gallium nitride (GaN), point defect Ag$_{\mathrm{i}}$, charge +2, spin 1/2, about Cs symmetry, nucleus: Ga with 4 N at 1.90 to 2.01 Å and 1 Ag at 2.57 Å, 2.01 Å from the atom with the most spin, mean of 2 alike; HSE06 (remark: the isotropic part lacks core polarization); ⁶⁹Ga A-tensor eigenvalue of least magnitude: -75.8 MHz; ⁶⁹Ga principal hyperfine coupling constant (second largest in magnitude): -78.3 MHz; ⁶⁹Ga principal hyperfine coupling constant (largest in magnitude): -81.3 MHz
β-Ga2O3 (space group C2/m), Ca on Ga's site next to a vacancy of Ga, charge -1, spin 1/2, on the Ga site with 4 O at a mean 1.84 Å and the Ga site with 6 O at a mean 2.00 Å, about C1 symmetry, nucleus: Ga with 5 O at 1.87 to 2.05 Å, 3.85 Å from the atom with the most spin; HSE06 (remark: the isotropic part lacks core polarization); ⁶⁹Ga A-tensor eigenvalue of least magnitude: -5.74 MHz; ⁶⁹Ga principal hyperfine coupling constant (second largest in magnitude): -7.67 MHz; ⁶⁹Ga principal hyperfine coupling constant (largest in magnitude): -7.74 MHz